DFT results

Formula; Space group; System; Theory; Remark; Result
methyl-terminated amorphous SiO₂ with residual OH (2.8 Si-CH₃ and 1.4 OH per nm²), a model of SiOCH; -; butylsilane adsorbed, 1.45 nm² cell, gas at 10 Pa; transition-state theory on optB88-vdW//r²SCAN+rVV10; "not checked against measurements; one patch of a glass that a learned potential made; the slab may have a lower form"; log10 of the equilibrium fractional coverage of the molecular (non-dissociated) precursor state at 250 °C, ignoring its reactions -6.0
3C-SiC:B (F-43m, [B] = 3.0×10²¹ cm⁻³, 6.25% of Si sites); -; periodic array of neutral dopants, at the undoped r2SCAN lattice, no spin-orbit coupling; LAK on r²SCAN geometries; not checked against measurements; εv − εF for the undoped host with a jellium background at matched hole concentration 0.265 eV
NiSi; Pnma; Cl trapped at a vacancy of Si, Cl next to 6 Ni, including the vacancy's formation, Cl taken from HCl with release of H2, removed Si referred to the pure element; r²SCAN+rVV10 on rescaled r²SCAN geometries; not checked against measurements; "solution energy without ZPE correction 3.29 eV; solution energy E_sol with r²SCAN ZPE 3.28 eV"
Σ25 (430)[001] symmetric tilt grain boundary in CsCl-type NiAl; -; -; r2SCAN; may depend on the cell's size; "shortest Al–Al interatomic distance 2.64 Å; shortest aluminum-nickel distance 2.36 Å; shortest Ni–Ni interatomic distance 2.29 Å"
Ru (0001), bare; -; "reaction Ru(EtCp)2 → C14H17Ru* + H* (by C-H scission; Ru(EtCp)2 = bis(ethylcyclopentadienyl)ruthenium) at a full inhibitor layer of butylphosphonic acid (bound by BuPO3H2 → PC4H10O3* + ½ H2; 5.7 per nm²), 1.57 nm² cell"; optB88-vdW//r²SCAN+rVV10; "not checked against measurements; a structure isn't fully relaxed; a surface atom is drawn up, over an unknown barrier; from a constrained structure, not a true saddle; the reference layer relaxed to a lower form"; "TS energy relative to separated reactants 7.35 eV; activation energy Ea referenced to the adsorbed state 8.24 eV; increase in TS energy caused by the inhibitor, relative to the uninhibited surface, each at its best site 9.02 eV"
gas-phase dissociative ionization e⁻ + Ti(C5Me5)(OMe)3 → Ti(OMe)3⁺ + C5Me5 + 2 e⁻; -; -; ωB97M-V//ωB97X-D3(BJ); not checked against measurements; thermodynamic threshold (T = 0 K) 9.62 eV
gas-phase reaction HfEtCl3 → HfCl3 + Et; -; -; a collision-limit estimate on PBE0-D3(BJ); not checked against measurements; "maximum possible log10 k∞ at 200 °C, k∞ in s⁻¹ -13.4; maximum possible log10 k∞ at 300 °C, k∞ in s⁻¹ -7.8; maximum possible log10 k∞ at 400 °C, k∞ in s⁻¹ -3.8"
amorphous TiO2 with 4.1 OH per nm²; -; "reaction O-H* + Ru(EtCp)2 → O-Ru(EtCp)* + EtCpH (Ru(EtCp)2 = bis(ethylcyclopentadienyl)ruthenium) at a full inhibitor layer of acetic acid (bound by AcOH + OH* → C2H3O2* + H2O; 4.1 per nm²), less one molecule per cell,, 1.46 nm² cell, gas at 10 Pa"; transition-state theory on r²SCAN+rVV10; "not checked against measurements; one patch of a glass that a learned potential made; the separated products may be too high; with estimated vibrations"; "Arrhenius activation energy for product desorption into the gas phase at 250 °C 1.83 eV; log10 of the pre-exponential factor for product desorption in s⁻¹ at 250 °C 18.3; log10 k_des (k_des in s⁻¹) for the gaseous product at 250 °C 0.6"